Hf₂Sn₂Se₃S₅ (space group Cm), 2D slab, 1-layer slab by PBE+D3(BJ) (remark: doubtful) → EA 6.2 eV
HfZrO₄ (HZO), 2D slab by DFT (PBEsol) → EA 3.4 eV